Simulation summary

a-SiO₂ surface at a coverage of 4.1 OH/nm², band of the bend of OH bonded to Si (the higher in wavenumber of 2 such; one mode per cell) at the reacting site after the step O-H* + SiMe3(OEt) → O-SiMe2(OEt)* + CH4, in-plane cell area of 1.5 nm² | rev-vdW-DF2 (remark: such values missed their lab check in r2SCAN+rVV10; one small patch, and a learned potential made the glass; the product may have lower forms) | ω_harm 1207 1/cm